Simulation summary

crystal & system & method & remark & result \\
\hline
OH-terminated α-cristobalite SiO2(101) with 4.9 single Si-OH groups per nm² & band of the free O-H stretch of hydrogen-bonded OH2 bonded to Mg (one mode per cell) at the reacting site before the step Mg-O-H* + HfCl4 → Mg-O-HfCl3* + HCl (earlier: MgCp2 binds at O-H and loses Cp as CpH, then H2O replaces the grafted group's Cp with OH, releasing CpH), A_cell = 1.6 nm² & r2SCAN+rVV10 & such values missed their lab check in r2SCAN+rVV10; other bonds also changed, which the equation doesn't show; rough for a hydrogen-bonded group & Morse-estimated fundamental ν01 3648 1/cm \\
orthorhombic Hf0.5Zr0.5O2(100)/amorphous SiO2 stack & O atom (bonded to 3 Si at 1.69 to 1.78 Å; 4.2 Å from the defect's centre; 6.3 Å into the amorphous SiO2 from the other interface) at an O vacancy (charge +2; 3.0 Å into the amorphous SiO2 from the interface) in a stack & HSE06 ΔSCF & atoms' shifts narrowly missed their lab check; one small model of the interface; the alloy is an ordered stand-in & O 1s chemical shift relative to the same atom in the absence of the defect 3.34 eV \\
wurtzite AlN with Y on 33.3% of the cation sites & (0001) film at -2% biaxial strain, one quasi-random Al32Y16N48 cell, uniform polarization reversal through the layered hexagonal structure & r²SCAN & not checked against measurements & transition-state energy for polarization switching, relative to the initial polar state 435.6 meV per formula unit; ΔE(reversed − initial), same dopant site occupancy 3.0 meV per formula unit \\
interstitial N atom beneath the Al3Ti(110) surface with Al termination & N coverage 10.0 atoms/nm² (7 per cell), most weakly bound atom at its most stable site 2.15–5 Å below the surface, the rest staying adsorbed & rev-vdW-DF2 & the layer reconstructs the surface, and other reconstructions may be lower; a whole plane shifted sideways, so it may depend on the slab's size & maximum displacement d_max of any host atom in response to all N in the supercell 1.33 angstrom; host-lattice strain energy per cell due to all N atoms 5.78 eV \\
reaction Ta(HN(CH3)2)(N(CH3)2)4N* → Ta(N(CH3)2)4N* + HN(CH3)2* on N-terminated ε-TaN(10-11) & - & RPBE//rev-vdW-DF2 & - & activation energy from the adsorbed reactant 0.05 eV \\
Mo(110)/a-SiO2/Mo(110) (+1.8 O/nm²) & added Ti atom (bonded to 3 O at 1.88 to 2.04 Å and 2 Mo at 2.59 to 3.51 Å; 2.5 Å into the amorphous SiO2 from the electrode's outer plane) at Ti on Si's site (2.5 Å into the amorphous SiO2 from the electrode's outer plane) in a stack & r2SCAN ΔSCF & atoms' shifts narrowly missed their lab check; one small model of the interface; the stack has a lower, rebuilt form; includes a wider rearrangement of the stack; a final state screened by an electron from the metal, up to 1 eV under the poorly screened one; the oxide's binding energies are probably too high & Ti 2p3/2 core-electron binding energy (CEBE) from the Fermi level, with one-line calibration to experiment 455.41 eV \\
extra O atom at an interstitial site near the amorphous HfO2/amorphous InGaZn4O7 interface & z = 0.1 Å into a-HfO2 (z = 0 at interface 2), nearest bonded atoms 1 O at q = +2, 2 Hf and 1 In at q = -2 & r²SCAN & one site in one model; the defect moves or rebonds away from this site; not converged with the cell's size; its depth differs with its charge; the same calculation in HSE06 missed its lab check & effective electron correlation energy, U_eff, of the defect in charge state -1 -1.09 eV \\
β-Ga2O3 & pair made of a Ca-for-Ga substitution and a Si-for-Ga substitution, charge 0, at a 6-fold site of Ga and a 4-fold site of Ga, C1 symmetry, local vibrational mode: the 4th highest of 4, mostly of atoms other than the defect's Si & r²SCAN & its lab check passed, but had no case like this; may lie within the host's longitudinal optical band & ²⁸Si→³⁰Si isotope shift of the harmonic frequency for the defect's Si atom -2.4 1/cm \\
zinc-blende AsGa & Rh-for-Ga substitution, μ_tot(q = 0) = 2 μB, μ_tot(q = -1) = 3 μB & HISS & the spin is unsure; the carrier changes its orbital on the way; such barriers missed their lab check, and real ones can be far lower & classical activation energy for electron capture at charge 0, from the CC diagram 1.14 eV; Marcus-theory energy barrier to electron capture, initial charge 0 1.24 eV; hole capture barrier from Marcus theory (initial charge state -1) 0.29 eV \\
bare RuAl(110) & ordered monolayer of the phosphonic acid C6H7O3P (R-PO(OH)2 → RPO3* + H2, R = phenyl), 3.99 molecules per nm², 2 per cell & optB88-vdW on rev-vdW-DF2 geometries & not checked against measurements; r2SCAN+rVV10's magnetism here may be an artefact & SAM formation energy per molecule vs the unfunctionalized surface and gas-phase precursor (negative if exothermic) -2.52 eV \\
near-interface W_Zn plus H in an a-Al2O3/a-InGaZn4O7 stack & 0.0 Å into the a-Al2O3 from interface 1 & r²SCAN & one site in one model; one charge is only metastable; the passivant doesn't stay bonded at the defect; a lower electronic state wasn't relaxed; includes a wider rearrangement of the stack; its depth differs with its charge; the same calculation in HSE06 missed its lab check & ε(+2/+1) − E_VBM, a-InGaZn4O7 2.87 eV \\
bare (110) surface of rutile TiO2 & surface Ti atom (bonded to 5 O, and to O of the adsorbate; 1.3 Å below the adsorbate-free surface's top heavy atom; one of 2 alike) beside reacted hexafluoroacetylacetone (enol) (split into C5HF6O2 (on Ti) and H (on O)), coverage 0.87 × 10¹⁴ cm⁻² & r2SCAN ΔSCF on r2SCAN+rVV10 geometries & its lab check passed, but had no case like this; other products may be lower; less sure, as electrons probably drifted into a level that the hole pulls down; less sure for a transition metal in a compound & Ti 2p3/2 BE shift from the substrate signal 0.19 eV; final-state component of the Ti 2p3/2 CLS (referenced to the substrate line) -0.05 eV \\
a-InZnO (In:Zn = 2:1) & O atom (bonded to 3 In and 1 Zn; 3.02 Å from the defect) at interstitial H (charge -1; as a hydroxyl; nearest metals Zn at 2.5 Å, Zn at 2.6 Å, Zn at 2.6 Å, In at 2.7 Å and In at 2.8 Å) & r²SCAN & not checked against measurements; a learned potential made the glass; it may ionize in a larger cell; metals trap two of the electrons, and in HSE06 such forms are almost never as stable as charge +1; without the cell's charged background, about 0.2 eV higher per unit of positive charge; with the core hole its sign may differ & initial-state chemical shift of the O 1s binding energy from its mean in the defect-free film -0.27 eV; change in the atom's initial-state O 1s binding energy on introducing the defect -0.46 eV \\
initially clean Si(100)-p(2×2) (asymmetric dimers) with 16.9 F/nm² added & recoil ejection of F from the surface, momentum imparted along the outward normal to the topmost atom, F, held to the surface by 1 F-Si bond, 1.18 nm² surface cell at 0 K & r2SCAN molecular dynamics & this method missed its lab check on differences between elements' cohesive energies; may be off, as the trajectory didn't conserve energy well; from the kinematics of one elastic head-on hit from behind, so not a sputtering threshold & lowest helium ion kinetic energy that can impart the threshold recoil 7.51 eV; lowest neon ion kinetic energy that can impart the threshold recoil 4.32 eV; lowest argon ion kinetic energy that can impart the threshold recoil 4.94 eV; lowest krypton ion kinetic energy that can impart the threshold recoil 7.16 eV; lowest xenon ion kinetic energy that can impart the threshold recoil 9.77 eV; minimum electron kinetic energy needed to reach the recoil threshold 36.1 keV \\
antipolar orthorhombic Pbca Hf0.25Zr0.75O2 with a gallium cation fraction of 12.5% and a compensating oxygen-vacancy concentration of 3.12% of O sites & zero pressure, one Zr21Hf7Ga4O62 SQS & r2SCAN+rVV10 & - & volume per cation 33.01 Å³ \\
amorphous In-Zn oxide (In:Zn = 1:5) & O atom (neighbours Zn at 1.93 Å (which has 4 O), Zn at 1.96 Å (4 O), Zn at 2.00 Å (4 O), In at 2.15 Å (5 O)), defect-free, quenched sample 3, 1 eV broadening, energy scale calibrated to ZnO's measured peak & LAK with a full core hole on r2SCAN geometries & such values missed their lab check; a learned potential made the glass & oxygen K-edge absorption peak energy (5th of 5 peaks) 543.7 eV \\